DFT results

crystal	symmetry	functional	E$_{BP}$ − E$_{VBM}$ (shifted) [eV]
orthorhombic Ca$_{3}$AsN	Pnma	derived from HSE06 and from an estimate of the branch point (r2SCAN)	0.92